formula; space group; case; functional; remark; energy of substitution [eV]
Na₂MnTiS₄; P2/m, No. 10; Ag dopant on a Mn site (AgMn), 1 in every 4 substituted; SevenNet-0 (machine-learned potential); -; 1.44
gamma-indium(II) selenide; -; Li dopant on a Se site (LiSe) (site 1 of 2), 1 in every 14 substituted; PBEsol; doubtful: it includes the strain energy of another functional's geometry; 1.30
Sc2CrH6; Fm-3m; Mn substituting for Cr, 1 in 4; PBEsol; -; -0.44
Ag3NO3Se; R3c; Au substituting for Ag, 1 in 12; PBEsol; -; 0.31